Calculated properties

| Crystal | Symmetry | Method | ρa(300 K) [μΩ·cm] | ρ (I ∥ c) at 300 K [μΩ·cm] |
|---|---|---|---|---|
| Ni2SbZr | #194 | PBEsol + spin-orbit coupling | 40 | 150 |
| Hf3In3Rh2 | #189 | r2SCAN | 53 | 14 |
| Se2Ta5 | #139 | r2SCAN | 42 | 340 |
| Ca2In2NSr2 | #141 | r2SCAN | 46 | 130 |